According to r2SCAN+rVV10, the etch step *WF + *F → WF2(g) (the W is an adatom, and takes F from the terrace) on W(110) bearing 3.5 terrace F per nm² (1.13 nm^2 surface supercell) (remark: its electronic state is in doubt) has a ZPVE correction to the reaction energy to the isolated products of -0.03 eV.
According to HSE06 on r2SCAN geometries, an In atom (bonded to 5 O at 2.04 to 2.24 Å) in low-density a-InGaZnO4 model with ρ = 4.75 g·cm⁻³ (undefected host, quenched structure no. 8) (remark: such values missed their lab check, which had only other elements; a learned potential made the glass) has a C_Q(¹¹⁵In) of -106 MHz.
At the PBEsol level, Si diffusion along the Σ9 (221)[1-10] symmetric tilt grain boundary in fcc Al (remark: the same calculation in r2SCAN missed its lab check) shows an energy penalty for substitutional occupancy by Si relative to its most stable state there of 0.00 eV, an excess energy of the Si_Al–V_Al defect complex over the most favorable Si state there of 0.41 eV and an energy of the Si interstitial/interstitialcy relative to the lowest-energy Si configuration there of 0.23 eV.
At the ωB97X-D3(BJ) level, gaseous Mo(CO)4(PMe3)⁻ (doublet, anion of: tetracarbonyl(trimethylphosphine)molybdenum) shows a largest ∠C–Mo–P of 179 °.
According to HSE06, the C(O)-C(O) associate in low quartz (SiO2) (charge +1, spin 1/2, about C1 symmetry, nucleus: O with 2 Si at 1.57 to 1.64 Å, 2.87 Å from the atom with the most spin) (remark: this charge is never the stable one) has a ¹⁷O A_iso of -2.97 MHz, a ¹⁷O dipolar hyperfine coupling T (A∥ = a_iso + 2T) of -6.82 MHz, a ¹⁷O NQCC of -4.88 MHz, an EFG asymmetry parameter η of 0.45, a net spin within the atom's Voronoi cell of 0.037 electrons and a Ns↑ − Ns↓ in the atom's PAW sphere of 0.001 electrons.
At the optB88-vdW//rev-vdW-DF2 level, the reaction Ru(dmbd)* + O* → Ru* + CH3C(CH2)C(CH2)(CH3)O* on Ru(10-11) (dmbd: 2,3-dimethylbutadiene) (remark: this method puts whole depositions too far uphill) shows a surface reaction energy ΔE, each adsorbate in its own cell of 0.98 eV.
According to scalar-relativistic r2SCAN, a pair of neutral Mg and Tc atoms in vacuum (for the lowest state found, signed by the polarity of the technetium end) has a dipole moment μ at an interatomic distance of 1.8 Å of 0.22 D, a dipole moment μ at an interatomic distance of 2 Å of -0.08 D, a dipole moment μ at an interatomic distance of 2.2 Å of -0.34 D and a dipole moment μ at an interatomic distance of 2.4 Å of 0.17 D.
At the r2SCAN level, an In atom (neighbours O at 2.10, 2.12, 2.16, 2.18 and 2.41 Å; nearest metal In at 3.27 Å; 3.98 Å from the defect) at an O vacancy (charge +1; the missing O was bonded to 4 In; nearest metals In at 1.7 Å, In at 2.4 Å, In at 2.5 Å, In at 2.8 Å and Zn at 3.6 Å) in amorphous ternary oxide containing indium and zinc in a mole ratio of 2 to 1 (remark: not checked against measurements; a learned potential made the glass; it may ionize in a larger cell; this method's Ga and In couplings were 30 to 70% too small in two measured radicals; the isotropic part lacks core polarization; this form is never the stable one in HSE06) shows a Fermi contact term for ¹¹⁵In of 127 MHz, a principal ¹¹⁵In hyperfine coupling constant of least magnitude of 121 MHz, a ¹¹⁵In HFCC (intermediate-magnitude principal component) of 122 MHz and a ¹¹⁵In hyperfine interaction along the principal axis of strongest coupling of 136 MHz.
At the PBEsol on HSE06 geometries level, the Li(i)-Va(Si) associate in diamond cubic Si (charge +1, spin 1, about Cs symmetry, nucleus: Si with 4 Si at 2.35 to 2.36 Å, 3.66 Å from the atom with the most spin, mean of 2 alike) shows a net spin within the atom's Voronoi cell of 0.032 electrons.
According to HSE06-D3(BJ)//r2SCAN+rVV10, RuO4 adsorbed on 4H-SiC(0001), with one H on each top Si atom (0.98 nm² cell) (remark: not checked against measurements; on the hexagonally stacked one of this polytype's two terraces) has an adsorption energy of the intact molecule, negative when bound of -0.40 eV.
According to transition-state theory on ωB97M-V//r2SCAN+rVV10, the reaction [C5HF6O2]* + Mo(CO)6 → [C5HF6O2]Mo(CO)5* + CO at a full inhibitor layer of hexafluoroacetylacetone (enol) (bound by Hhfac + NH2* → C5HO2F6* + NH3; 1.7 per nm²), less one molecule per cell, on amorphous Si3N4 with 4.3 NH2 and 4.3 NH per 100 Å² of surface (10 Pa gas pressure, 1.16 nm² cell) (remark: not checked against measurements; its edge-sharing tetrahedra may be unusually reactive; one patch of a glass that a learned potential made; the slab has a lower form; with estimated vibrations) has an Arrhenius activation energy referenced to the adsorbed state at 250 °C of 1.45 eV, a decadic logarithm of the rate coefficient in s⁻¹ for reaction out of the adsorbed state at 250 °C of -1.0, a log10 of the back-reaction rate constant in s⁻¹ at 250 °C of 8.3 and a log10 of the reaction probability per surface collision at 250 °C of -10.9.
According to RPBE//rev-vdW-DF2, the reaction AlCl3I* → AlCl3* + I* on Al-terminated γ-TiAl(110) has an activation energy from the adsorbed reactant of 0.82 eV.